Computed values

We ran HSE06 on In3TiRh4 (P4/mmm) and found that its E_form is -0.78 eV per atom.

We ran SevenNet-0 (machine-learned potential) on SnTiSi2O7 (C2) and found that its E_form is -2.55 eV per atom.

We ran r2SCAN on SrPt3Al2 (P6/mmm) and found that its E_form is -1.11 eV per atom.

We ran RPA@PBEsol on Zr2TiRh (P4/mmm) (remark: doubtful: it includes the strain energy of another functional's geometry) and found that its E_form is -0.39 eV per atom.

We ran HSE06 on NiZnSn2O6 (R3) and found that its E_form is -1.56 eV per atom.

When Ba3La (Fm-3m) is calculated with AM05, the E_form is 0.17 eV per atom.

We ran vdW-DF2 on Li3RhO4 (Cmmm) (remark: not the ground state) and found that its E_form is -1.86 eV per atom.

We ran r2SCAN on In3PSb2 (P3m1) and found that its E_form is -0.23 eV per atom.